First-principles data

When Y2Pt3Al9 (C2/c) is calculated with DFT (r2SCAN), the elastic constant (C11) is 254 GPa, the elastic constant (C12) is 85.5 GPa, the elastic constant (C13) is 67.0 GPa, the elastic constant (C22) is 257 GPa, the elastic constant (C23) is 63.1 GPa and the elastic constant (C33) is 214 GPa.
When C12H20CoN2O12 (P-1, #2) is calculated with r²SCAN+U+rVV10, the elastic constant (C11) is 22.1 GPa, the elastic constant (C12) is 18.7 GPa, the elastic constant (C13) is 17.6 GPa, the elastic constant (C22) is 52.7 GPa, the elastic constant (C23) is 31.5 GPa and the elastic constant (C33) is 45.3 GPa.
When FrPaBr6 (R-3m) is calculated with r²SCAN+rVV10 (remark: elastically unstable), the elastic constant (C11) is 23.3 GPa, the elastic constant (C12) is 8.7 GPa, the elastic constant (C13) is 4.8 GPa, the elastic constant (C33) is 24.5 GPa, the elastic constant (C44) is -2.1 GPa and the elastic constant (C14) is -0.3 GPa.
When SrRu4P12 (Im-3) is calculated with DFT (r2SCAN), the elastic constant (C11) is 286 GPa, the elastic constant (C12) is 106 GPa and the elastic constant (C44) is 110 GPa.
We ran DFT (r2SCAN) on Al5Ni6Mg (Immm, #71) and found that its elastic constant (C11) is 299 GPa, its elastic constant (C12) is 135 GPa, its elastic constant (C13) is 50.1 GPa, its elastic constant (C22) is 208 GPa, its elastic constant (C23) is 137 GPa and its elastic constant (C33) is 292 GPa.
We ran DFT (r2SCAN) on NiV3P4 (Pm, #6) and found that its elastic constant (C46) is -13.2 GPa.
We ran DFT (r2SCAN) on BaZr(AsO4)2 (C2/m) and found that its elastic constant (C11) is 62.1 GPa, its elastic constant (C12) is 39.1 GPa, its elastic constant (C13) is 22.3 GPa, its elastic constant (C22) is 163 GPa, its elastic constant (C23) is 49.8 GPa and its elastic constant (C33) is 100 GPa.
We ran DFT (r2SCAN) on AuAgY (Cmcm, #63) and found that its elastic constant (C11) is 170 GPa, its elastic constant (C12) is 73.1 GPa, its elastic constant (C13) is 30.4 GPa, its elastic constant (C22) is 172 GPa, its elastic constant (C23) is 67.2 GPa and its elastic constant (C33) is 164 GPa.
We ran DFT (r2SCAN) on YSc3 (P63/mmc) and found that its elastic constant (C11) is 96.8 GPa, its elastic constant (C12) is 38.9 GPa, its elastic constant (C13) is 21.6 GPa, its elastic constant (C33) is 106 GPa and its elastic constant (C44) is 31.9 GPa.
When CaRu2CP (Cmcm) is calculated with DFT (r2SCAN), the elastic constant (C44) is 51.2 GPa, the elastic constant (C55) is 81.4 GPa and the elastic constant (C66) is 76.6 GPa.
When Pt6Rh2Ni (C2/m, #12) is calculated with DFT (r2SCAN), the elastic constant (C44) is 111 GPa, the elastic constant (C55) is 83.4 GPa, the elastic constant (C66) is 121 GPa, the elastic constant (C15) is 13.1 GPa, the elastic constant (C25) is 2.1 GPa and the elastic constant (C35) is -27.1 GPa.
When C5H4AgF3N2O3S (C2/c, #15) is calculated with r²SCAN+rVV10, the elastic constant (C46) is 1.0 GPa.
When AgSiTeO6 (C2/c, #15) is calculated with DFT (r2SCAN), the elastic constant (C46) is -6.5 GPa.
We ran DFT (r2SCAN) on Ga2Mn3VC2 (P3m1, #156) and found that its elastic constant (C11) is 294 GPa, its elastic constant (C12) is 88.6 GPa, its elastic constant (C13) is 97.8 GPa, its elastic constant (C33) is 305 GPa, its elastic constant (C44) is 111 GPa and its elastic constant (C14) is -3.1 GPa.
When IrNi2B (Cmcm, #63) is calculated with DFT (r2SCAN), the elastic constant (C44) is 71.6 GPa, the elastic constant (C55) is 133 GPa and the elastic constant (C66) is 134 GPa.
When lanthanum oxyhydride (P4/nmm, #129) is calculated with DFT (r2SCAN), the elastic constant (C11) is 178 GPa, the elastic constant (C12) is 65.5 GPa, the elastic constant (C13) is 67.6 GPa, the elastic constant (C33) is 159 GPa, the elastic constant (C44) is 55.9 GPa and the elastic constant (C66) is 53.8 GPa.
When CoYSi2 (Cmcm, #63) is calculated with DFT (r2SCAN), the elastic constant (C11) is 201 GPa, the elastic constant (C12) is 89.1 GPa, the elastic constant (C13) is 68.6 GPa, the elastic constant (C22) is 230 GPa, the elastic constant (C23) is 112 GPa and the elastic constant (C33) is 234 GPa.
We ran DFT (r2SCAN) on InRuZr6 (R-3, #148) and found that its elastic constant (C15) is -4.5 GPa.
We ran DFT (r2SCAN) on Au2CuPd2 (C2/m, #12) and found that its elastic constant (C11) is 231 GPa, its elastic constant (C12) is 137 GPa, its elastic constant (C13) is 138 GPa, its elastic constant (C22) is 216 GPa, its elastic constant (C23) is 148 GPa and its elastic constant (C33) is 214 GPa.
We ran DFT (r2SCAN) on Mo5B3 (I4/mcm, #140) and found that its elastic constant (C11) is 556 GPa, its elastic constant (C12) is 158 GPa, its elastic constant (C13) is 214 GPa, its elastic constant (C33) is 502 GPa, its elastic constant (C44) is 192 GPa and its elastic constant (C66) is 171 GPa.
We ran DFT (r2SCAN) on Al3Ni2CoHf3 (P-62m, #189) and found that its elastic constant (C11) is 246 GPa, its elastic constant (C12) is 88.8 GPa, its elastic constant (C13) is 144 GPa, its elastic constant (C33) is 184 GPa and its elastic constant (C44) is 112 GPa.
When BeZnTe2 (Pmc21, #26) is calculated with r²SCAN+rVV10, the elastic constant (C44) is 26.7 GPa, the elastic constant (C55) is 26.4 GPa and the elastic constant (C66) is 31.4 GPa.
We ran DFT (r2SCAN) on Au3CuLa4 (Pmm2, #25) and found that its elastic constant (C44) is 26.4 GPa, its elastic constant (C55) is 4.4 GPa and its elastic constant (C66) is 26.3 GPa.
When Ta3Bi7O18 (P1, #1) is calculated with DFT (r2SCAN), the elastic constant (C45) is 2.1 GPa, the elastic constant (C46) is 11.8 GPa and the elastic constant (C56) is 0.8 GPa.
We ran DFT (r2SCAN) on SrMoO6Se (P-1, #2) and found that its elastic constant (C45) is 1.4 GPa, its elastic constant (C46) is 5.9 GPa and its elastic constant (C56) is 3.7 GPa.
When Ga2Ta (Cmcm, #63) is calculated with DFT (r2SCAN), the elastic constant (C11) is 238 GPa, the elastic constant (C12) is 96.7 GPa, the elastic constant (C13) is 135 GPa, the elastic constant (C22) is 266 GPa, the elastic constant (C23) is 60.6 GPa and the elastic constant (C33) is 283 GPa.
When Au4ScSi2 (Cmmm, #65) is calculated with DFT (r2SCAN), the elastic constant (C44) is 33.2 GPa, the elastic constant (C55) is 9.3 GPa and the elastic constant (C66) is 31.1 GPa.
We ran DFT (r2SCAN) on Zn3Zr4Hf (P4/mmm, #123) and found that its elastic constant (C11) is 158 GPa, its elastic constant (C12) is 74.2 GPa, its elastic constant (C13) is 98.0 GPa, its elastic constant (C33) is 130 GPa, its elastic constant (C44) is 79.8 GPa and its elastic constant (C66) is 54.9 GPa.
We ran DFT (r2SCAN) on CaBa2B18 (P4/mmm, #123) and found that its elastic constant (C11) is 414 GPa, its elastic constant (C12) is 20.5 GPa, its elastic constant (C13) is 21.1 GPa, its elastic constant (C33) is 411 GPa, its elastic constant (C44) is 81.3 GPa and its elastic constant (C66) is 94.6 GPa.
We ran DFT (r2SCAN) on CaYAl3O7 (P21) and found that its elastic constant (C11) is 222 GPa, its elastic constant (C12) is 67.1 GPa, its elastic constant (C13) is 70.8 GPa, its elastic constant (C22) is 207 GPa, its elastic constant (C23) is 94.2 GPa and its elastic constant (C33) is 211 GPa.
When C9H10N4O2 (P-1, #2) is calculated with r²SCAN+rVV10, the elastic constant (C24) is -0.1 GPa, the elastic constant (C25) is 0.3 GPa, the elastic constant (C26) is 3.3 GPa, the elastic constant (C34) is 1.1 GPa, the elastic constant (C35) is -6.1 GPa and the elastic constant (C36) is 1.1 GPa.
When Sm2CuS2O14Te2 (P-1, #2) is calculated with DFT (r2SCAN), the elastic constant (C44) is 33.3 GPa, the elastic constant (C55) is 46.2 GPa, the elastic constant (C66) is 28.9 GPa, the elastic constant (C14) is 9.2 GPa, the elastic constant (C15) is -0.3 GPa and the elastic constant (C16) is 11.4 GPa.